Simulation summary

compound, space group, theory, result
Ag2BO2F, Cmcm, r²SCAN, electric field gradient Vzz at O 6.45 ×10²¹ V/m²; oxygen electric field gradient (EFG) asymmetry parameter 0.25; magnitude of CQ(O) 4.00 MHz; highest O NQR frequency 1.18 MHz; electric field gradient Vzz at F 14.1 ×10²¹ V/m²; fluorine electric field gradient (EFG) asymmetry parameter 0.33
cubic Ca6Sn2NH, Fm-3m, r²SCAN, electric field gradient Vzz at Ca -2.50 ×10²¹ V/m²; calcium electric field gradient (EFG) asymmetry parameter 0.00; magnitude of CQ(Ca) 2.47 MHz; highest Ca NQR frequency 0.528 MHz; electric field gradient Vzz at Sn 0.00 ×10²¹ V/m²; electric field gradient Vzz at N 0.00 ×10²¹ V/m²
Rh2InSn, P4/mmm, r²SCAN, electric field gradient Vzz at Rh -2.26 ×10²¹ V/m²; rhodium electric field gradient (EFG) asymmetry parameter 0.48; electric field gradient Vzz at In -6.40 ×10²¹ V/m²; indium electric field gradient (EFG) asymmetry parameter 0.00; magnitude of CQ(In) 119 MHz; highest In NQR frequency 19.9 MHz
Ba2AuIn, P21/m, r²SCAN, electric field gradient Vzz at In 5.85 ×10²¹ V/m²; indium electric field gradient (EFG) asymmetry parameter 0.12; magnitude of CQ(In) 109 MHz; highest In NQR frequency 18.2 MHz
RhInSn, I4/mmm, r²SCAN, electric field gradient Vzz at Sn -6.66 ×10²¹ V/m²; tin electric field gradient (EFG) asymmetry parameter 0.00
tetragonal Nb2CuIn, P4/mmm, r²SCAN, electric field gradient Vzz at Nb 1.48 ×10²¹ V/m²; niobium electric field gradient (EFG) asymmetry parameter 0.36; magnitude of CQ(Nb) 11.5 MHz; highest Nb NQR frequency 1.89 MHz; electric field gradient Vzz at Cu -4.03 ×10²¹ V/m²; copper electric field gradient (EFG) asymmetry parameter 0.00
Sr8CuIn2, C2/m, r²SCAN, electric field gradient Vzz at Cu -0.40 ×10²¹ V/m²; copper electric field gradient (EFG) asymmetry parameter 0.53; magnitude of CQ(Cu) 2.15 MHz; highest Cu NQR frequency 1.12 MHz; electric field gradient Vzz at In -8.19 ×10²¹ V/m²; indium electric field gradient (EFG) asymmetry parameter 0.59
Ca2Au2Ga, Immm, r²SCAN, electric field gradient Vzz at Ca 1.33 ×10²¹ V/m²; calcium electric field gradient (EFG) asymmetry parameter 0.82; magnitude of CQ(Ca) 1.31 MHz; highest Ca NQR frequency 0.261 MHz; electric field gradient Vzz at Ga 1.84 ×10²¹ V/m²; gallium electric field gradient (EFG) asymmetry parameter 0.83
Na2N2O3·H2O, Pbcm, r²SCAN, electric field gradient Vzz at H 3.45 ×10²¹ V/m²; hydrogen electric field gradient (EFG) asymmetry parameter 0.12; magnitude of CQ(H) 0.239 MHz; highest H NQR frequency 0.186 MHz
orthorhombic Ba3MgGa4, Pmmn, r²SCAN, electric field gradient Vzz at Mg 2.02 ×10²¹ V/m²; magnesium electric field gradient (EFG) asymmetry parameter 0.65; magnitude of CQ(Mg) 9.74 MHz; highest Mg NQR frequency 2.73 MHz
monoclinic Rb2Mg2TeO6, C2/m, r²SCAN, electric field gradient Vzz at Rb -13.5 ×10²¹ V/m²; rubidium electric field gradient (EFG) asymmetry parameter 0.16; magnitude of CQ(Rb) 43.7 MHz; highest Rb NQR frequency 21.9 MHz; electric field gradient Vzz at Mg 1.22 ×10²¹ V/m²; magnesium electric field gradient (EFG) asymmetry parameter 0.31
orthorhombic Na2CaHgSb2, Pmc21, r²SCAN+rVV10, electric field gradient Vzz at Ca 0.68 ×10²¹ V/m²; calcium electric field gradient (EFG) asymmetry parameter 0.77; magnitude of CQ(Ca) 0.674 MHz; highest Ca NQR frequency 0.135 MHz
tetragonal AgSe3, I4/mmm, r²SCAN, electric field gradient Vzz at Ag 4.52 ×10²¹ V/m²; silver electric field gradient (EFG) asymmetry parameter 0.00
tetragonal Mg3ZrCd4, P4/mmm, r²SCAN, electric field gradient Vzz at Zr -1.82 ×10²¹ V/m²; zirconium electric field gradient (EFG) asymmetry parameter 0.00; magnitude of CQ(Zr) 7.75 MHz; highest Zr NQR frequency 2.33 MHz; electric field gradient Vzz at Cd -4.20 ×10²¹ V/m²; cadmium electric field gradient (EFG) asymmetry parameter 0.63
rhombohedral Y2Ni6B, R-3m, r²SCAN, electric field gradient Vzz at B -0.30 ×10²¹ V/m²; boron electric field gradient (EFG) asymmetry parameter 0.00; magnitude of CQ(B) 0.292 MHz; highest B NQR frequency 0.146 MHz
orthorhombic Ac3TaO7, Cmcm, r²SCAN, electric field gradient Vzz at Ta 19.3 ×10²¹ V/m²; tantalum electric field gradient (EFG) asymmetry parameter 0.12; magnitude of CQ(Ta) 1480 MHz; highest Ta NQR frequency 317 MHz